DFT results

Formula; System; Method; Remark; ¹⁷O quadrupole coupling constant (C_Q) [MHz]; Electric field gradient asymmetry parameter
amorphous InGaZnO4 (cooled at 3 K/ps); "O atom (bonded to 2 In and 1 Ga; 3.88 Å from the defect) at an O vacancy (charge +2; the missing O was bonded to 2 Ga and 1 Zn; nearest metals Ga at 1.9 Å, Zn at 1.9 Å, Ga at 2.0 Å, Zn at 3.2 Å and Zn at 3.3 Å)"; r2SCAN meta-GGA; "such values missed their lab check; a learned potential made the glass"; 5.38; 0.66